Calculated properties

PBE0-D3(BJ)//ωB97X-D3(BJ) run on gas-phase ligand exchange Pt(CH3)3Cp + Zn(C2H5)2 → Pt(C2H5)(CH3)2Cp + Zn(C2H5)(CH3) (remark: not checked against measurements) finished: 298 K reaction enthalpy = -21.3 kJ/mol
ωB97M-V//ωB97X-D3(BJ) (ωB97X-V for some structures) run on gas-phase protolysis MoHCp(CO)3 + HCOOH → MoH(HCOO)(CO)3 + CpH (remark: this method missed its lab check on transition metals' reaction enthalpies) finished: 298 K reaction enthalpy = 129.1 kJ/mol, Gibbs free energy of reaction at 100 °C and 1 bar = 122.0 kJ/mol, Gibbs free energy of reaction at 200 °C and 1 bar = 120.1 kJ/mol, Gibbs free energy of reaction at 300 °C and 1 bar = 118.3 kJ/mol, Gibbs free energy of reaction at 400 °C and 1 bar = 116.5 kJ/mol
PBE0-D3(BJ)//ωB97X-D3(BJ) run on reaction of Sc(CH3O)Cl2 with CH3OH to form Sc(CH3O)2Cl and HCl in the gas phase (remark: the same calculation in ωB97M-V missed its lab check on transition metals' reaction enthalpies) finished: 298 K reaction enthalpy = 31.7 kJ/mol
CCSD(T)//ωB97X-D3(BJ) run on the gas-phase ligand exchange Ti(CH3)Br3 + Al(CH3)3 → Ti(CH3)2Br2 + Al(CH3)2Br (remark: not checked against measurements) finished: 298 K reaction enthalpy = 8.5 kJ/mol
ωB97M-V//ωB97X-D3(BJ) run on the gas-phase ligand exchange MoF5 + Al(N(CH3)2)3 → Mo(N(CH3)2)F4 + Al(N(CH3)2)2F (remark: not checked against measurements) finished: 298 K reaction enthalpy = -152.3 kJ/mol, Gibbs free energy of reaction at 100 °C and 1 bar = -155.2 kJ/mol, Gibbs free energy of reaction at 200 °C and 1 bar = -156.3 kJ/mol, Gibbs free energy of reaction at 300 °C and 1 bar = -157.4 kJ/mol, Gibbs free energy of reaction at 400 °C and 1 bar = -158.7 kJ/mol
r2SCAN-D4//ωB97X-D3(BJ) run on homogeneous gas reaction in which RhF6 and Ga(CH3)3 swap ligands to yield Rh(CH3)F5 and Ga(CH3)2F (remark: not checked against measurements; a species has a lower, rearranged form; a species is a high-lying quartet, not what would really form) finished: 298 K reaction enthalpy = -160.5 kJ/mol
r2SCAN-D4//ωB97X-D3(BJ) run on gas-phase ligand exchange Ni(dmap)2 + SiH(CH3)3 → NiH(dmap) + Si(CH3)3(OCH(CH2N(CH3)2)(CH3)), dmap: 1-dimethylamino-2-propoxide (remark: not checked against measurements) finished: 298 K reaction enthalpy = 82.0 kJ/mol
CCSD(T)//ωB97X-D3(BJ) run on the gas-phase ligand exchange AlH(CH3)2 + GeH4 → AlH2(CH3) + GeH3CH3 (remark: not checked against measurements) finished: 298 K reaction enthalpy = 14.0 kJ/mol
CCSD(T)//ωB97X-D3(BJ) run on reaction of Ta(NH2)3F2 with NH3 to form Ta(NH2)4F and HF in the gas phase (remark: the same calculation in ωB97M-V missed its lab check on transition metals' reaction enthalpies) finished: 298 K reaction enthalpy = 102.7 kJ/mol
PBE0-D3(BJ)//ωB97X-D3(BJ) run on gas-phase silylation NbH3Cp2 + SiH4 → NbH2(SiH3)Cp2 + H2 (remark: not checked against measurements) finished: 298 K reaction enthalpy = -40.1 kJ/mol
PBE0-D3(BJ)//ωB97X-D3(BJ) run on homogeneous gas reaction in which BBr3 and SiH(CH3)3 swap ligands to yield BHBr2 and SiBr(CH3)3 (remark: not checked against measurements) finished: 298 K reaction enthalpy = -47.6 kJ/mol
ωB97M-V//ωB97X-D3(BJ) run on homogeneous gas reaction in which Hf(CH3)3I and Al(CH3)3 swap ligands to yield Hf(CH3)4 and Al(CH3)2I (remark: not checked against measurements) finished: 298 K reaction enthalpy = 38.4 kJ/mol, Gibbs free energy of reaction at 100 °C and 1 bar = 37.3 kJ/mol, Gibbs free energy of reaction at 200 °C and 1 bar = 36.5 kJ/mol, Gibbs free energy of reaction at 300 °C and 1 bar = 35.5 kJ/mol, Gibbs free energy of reaction at 400 °C and 1 bar = 34.5 kJ/mol
PBE0-D3(BJ)//ωB97X-D3(BJ) run on gas-phase insertion MoHCp(CO)3 + SiF2 → Mo(SiHF2)Cp(CO)3 (remark: the same calculation in ωB97M-V missed its lab check on transition metals' reaction enthalpies) finished: 298 K reaction enthalpy = -197.8 kJ/mol
CCSD(T)//ωB97X-D3(BJ) run on reaction of Sn(NH2)Cl3 with NH3 to form Sn(NH2)2Cl2 and HCl in the gas phase finished: 298 K reaction enthalpy = 64.2 kJ/mol
r2SCAN-D4//ωB97X-D3(BJ) run on protolytic cleavage of a ligand from ReF6 by (CH3)3CNH2 yielding Re((CH3)3CNH)F5 and HF in the gas phase (remark: the same calculation in ωB97M-V missed its lab check on transition metals' reaction enthalpies; strong spin-orbit coupling is left out) finished: 298 K reaction enthalpy = -46.3 kJ/mol
PW6B95-D3(BJ)//ωB97X-D3(BJ) run on the gas-phase protolysis MoH2Cl3 + H2 → MoH3Cl2 + HCl (remark: the same calculation in ωB97M-V missed its lab check on transition metals' reaction enthalpies) finished: 298 K reaction enthalpy = 94.6 kJ/mol
PBE0-D3(BJ)//ωB97X-D3(BJ) run on gas-phase reaction MoH2Cp2 + SiF(OSiH3)3 → MoH2CpF + Si(OSiH3)3(cyclo[CHCHCHCHCH]), second reactant: a molecular model of a fluoride; surface modeled: silica (remark: not checked against measurements) finished: 298 K reaction enthalpy = 249.1 kJ/mol
PBE0-D3(BJ)//ωB97X-D3(BJ) run on homogeneous gas reaction in which GeH3CH3 and Al(CH3)3 swap ligands to yield GeH2(CH3)2 and AlH(CH3)2 (remark: not checked against measurements) finished: 298 K reaction enthalpy = 14.6 kJ/mol
r2SCAN-D4//ωB97X-D3(BJ) run on Nb(N(CH3)2)5(g) + HCl(g) → Nb(N(CH3)2)4Cl(g) + HN(CH3)2(g) (remark: the same calculation in ωB97M-V missed its lab check on transition metals' reaction enthalpies) finished: 298 K reaction enthalpy = -100.9 kJ/mol
PW6B95-D3(BJ)//ωB97X-D3(BJ) run on the gas-phase abstraction Rh(MeCp)(chd) + NH2 → Rh(cyclo[C(CH2)CHCHCHCH])(chd) + NH3, chd: 1,3-cyclohexadiene (remark: the same calculation in ωB97M-V missed its lab check on transition metals' reaction enthalpies) finished: 298 K reaction enthalpy = -71.2 kJ/mol
PBE0-D3(BJ)//ωB97X-D3(BJ) run on gas-phase silylation reaction MoOF4 + SiH2Cl2 → MoO(SiHCl2)F3 + HF (remark: not checked against measurements) finished: 298 K reaction enthalpy = 84.3 kJ/mol
ωB97M-V//ωB97X-D3(BJ) run on gas-phase ligand metathesis Ti(CH3CH(CH3)O)4 + Al(CH3)3 → Ti(CH3CH(CH3)O)3(CH3) + Al(CH3CH(CH3)O)(CH3)2 (remark: not checked against measurements) finished: 298 K reaction enthalpy = 8.1 kJ/mol, Gibbs free energy of reaction at 100 °C and 1 bar = -0.4 kJ/mol, Gibbs free energy of reaction at 200 °C and 1 bar = -3.0 kJ/mol, Gibbs free energy of reaction at 300 °C and 1 bar = -5.8 kJ/mol, Gibbs free energy of reaction at 400 °C and 1 bar = -8.6 kJ/mol
PW6B95-D3(BJ)//ωB97X-D3(BJ) run on oxidative addition NiCl2(g) + CH3CH2I(g) → Ni(C2H5)Cl2I(g) (remark: the same calculation in ωB97M-V missed its lab check on transition metals' reaction enthalpies; spin-contaminated; a ground state's spin is unsure; a species has a lower, rearranged form) finished: 298 K reaction enthalpy = 73.6 kJ/mol
PW6B95-D3(BJ)//ωB97X-D3(BJ) run on the gas-phase ligand exchange SnCl2 + GeH4 → SnHCl + GeH3Cl (remark: not checked against measurements) finished: 298 K reaction enthalpy = 85.9 kJ/mol